DFT results

[PET-OMat-S (machine-learned potential)] ZrCoSi2 (R-3m): K0 = 161 GPa
[DFT (PBEsol)] β-MoGe2 (I4/mmm): density of electronic states g(E) within roughly 0.2 eV on either side of the Fermi level = 0.234 states/eV per atom, average vF = 3.989 10⁵ m/s